DFT results

| Compound | Symmetry | Case | Functional | Result |
|---|---|---|---|---|
| InGa3PSb3 | R3m | - | PET-OMAD-S (machine-learned potential) | volume 27.6 Å³ per atom |
| Sc$_{3}$In$_{2}$N$_{5}$ | No. 166 | -1.5% biaxial strain in the (0001) plane | DFT (PBE) | lowest optical phonon at the zone centre (negative if imaginary) 81.84 cm⁻¹ |